Computed values

1H-MoS2 monolayer (free-standing) with two nearest-possible S vacancies on opposite faces, plus one F atom; transition-state theory on RPBE-D3(0) on r²SCAN+rVV10 geometries (remark: not checked against measurements; bonds of the sheet break open; only between two bound sites, not for getting free; leaving the opening costs more; rough, by a factor of ten or more; no tunnelling); decimal logarithm of the 25 °C crossing rate in s⁻¹ over the through-sheet barrier from the as-landed state -26.7; decimal logarithm of the 400 °C crossing rate in s⁻¹ over the through-sheet barrier from the as-landed state -4.7
one Cl atom interacting with a free-standing 1H-MoS2 monolayer containing one V_S on its top face; transition-state theory on RPBE-D3(0) on r²SCAN+rVV10 geometries (remark: not checked against measurements; bonds of the sheet break open; new bonds form within the sheet; the guest pulls one of the sheet's atoms from its place; the atom probably desorbs more easily than it passes; rough, by a factor of ten or more; no tunnelling); log10 of the hopping rate through the sheet in s⁻¹ from the landing site of a guest approaching from above, 25 °C -97.0; log10 of the hopping rate through the sheet in s⁻¹ from the landing site of a guest approaching from above, 400 °C -36.0